First-principles data

crystal; space group; case; method; result
Ba2NpNbO6; C2/m; (111) surface; r2SCAN; surface energy 0.9 J/m2
Pb4Ti3TeO13; R3m; -; r2SCANh; "calculated least direct gap 3.17 eV; density 7.89 g/cm³; energy above competing phases -11 meV/atom"